DFT results

r2SCAN meta-GGA run on beta-Si3N4, pair made of a substitutional Ge impurity at the Si site and a substitutional P impurity at the Si site (Ge_Si–P_Si), net charge +1 e (remark: such values missed their lab check) finished: initial-state N 1s binding-energy shift from the perfect crystal (one atom 0.8 Å from the defect's centre) = 1.50 eV, initial-state N 1s binding-energy shift from the perfect crystal (one atom 2.1 Å from the defect's centre) = 1.49 eV, initial-state N 1s binding-energy shift from the perfect crystal (one atom 2.2 Å from the defect's centre) = 0.66 eV, initial-state Si 2p binding-energy shift from the perfect crystal (mean over 2 atoms 2.6 Å from the defect's centre) = 0.67 eV, initial-state N 1s binding-energy shift from the perfect crystal (one atom 2.7 Å from the defect's centre, the lower in value of 2 sorts there) = 0.63 eV, initial-state N 1s binding-energy shift from the perfect crystal (one atom 2.7 Å from the defect's centre, the higher in value of 2 sorts there) = 1.43 eV